According to transition-state theory on r2SCAN+rVV10, the reaction Ge-O-H* + SiCl4 → Ge-O-SiCl3* + HCl (next cycle's ligand exchange; following O-H* + GeCl4 → O-GeCl3* + HCl and then O-GeCl3* + H2O → O-GeCl2(OH)* + HCl and then O-GeCl2(OH)* + H2O → O-GeCl(OH)2* + HCl and then O-GeCl(OH)2* + H2O → O-Ge(OH)3* + HCl; the grafted Ge is bonded to one O of the surface) on α-cristobalite SiO2(101) with 4.9 single silanols per nm² (1.63 nm² cell) (remark: this method missed its lab check on barriers; a lower path may exist) has a log_10 r for barrier crossing from the gas phase (r in s⁻¹ per unoccupied site, p = 1 Torr, T = 100 °C) of -3.8, a log_10 r for barrier crossing from the gas phase (r in s⁻¹ per unoccupied site, p = 1 Torr, T = 200 °C) of -2.8, a log_10 r for barrier crossing from the gas phase (r in s⁻¹ per unoccupied site, p = 1 Torr, T = 300 °C) of -2.1, a log_10 r for barrier crossing from the gas phase (r in s⁻¹ per unoccupied site, p = 1 Torr, T = 400 °C) of -1.5, a decadic logarithm of the unimolecular rate constant (s⁻¹) for reaction of the adsorbed complex at 100 °C of 1.5 and a decadic logarithm of the unimolecular rate constant (s⁻¹) for reaction of the adsorbed complex at 200 °C of 3.7.
According to transition-state theory on HSE06-D3(BJ)//r2SCAN+rVV10 with a ωB97M-V cluster correction, the etch step (*Ge)(*GeH)Ge(OH)2 + H2O(g) → (*Ge)Ge(OH)3 + *GeH2 (H2O breaking the Ge-Ge chain bond; once the site has reacted with 1 H2O) on Ge(110) surface with each topmost Ge atom bonded to one H atom (supercell cross-section 1.36 nm²) (remark: r2SCAN+rVV10 missed its lab check on barriers) has a common logarithm of the rate in s⁻¹ per empty site for crossing the barrier from the gas at 1 Torr and 25 °C of -20.2, a common logarithm of the rate in s⁻¹ per empty site for crossing the barrier from the gas at 1 Torr and 250 °C of -10.6, a common logarithm of the rate in s⁻¹ per empty site for crossing the barrier from the gas at 1 Torr and 600 °C of -5.3, a decadic logarithm of the barrier-crossing rate constant in s⁻¹ from the adsorbed state at 25 °C of -16.3, a decadic logarithm of the barrier-crossing rate constant in s⁻¹ from the adsorbed state at 250 °C of -4.1 and a decadic logarithm of the barrier-crossing rate constant in s⁻¹ from the adsorbed state at 600 °C of 2.5.